{"formula": "4H-SiC", "case": "F incorporated on the C sublattice next to B incorporated on the Si sublattice, 4H polytype, charge +1, spin 1/2, on the hexagonal site of Si and the quasi-cubic site of C, about C1 symmetry, nucleus: C with 4 Si at 1.88 to 1.89 Å, 4.59 Å from the atom with the most spin", "xc": "hybrid DFT (HSE06)", "remark": "this charge is never the stable one", "smallest-magnitude principal value of the ¹³C hyperfine tensor [MHz]": 16.7, "A(¹³C) principal value (second largest in magnitude) [MHz]": 16.8, "¹³C hyperfine principal value A_zz (largest in magnitude) [MHz]": 20.6, "core spin-polarisation contribution to the ¹³C Fermi contact term [MHz]": -0.98}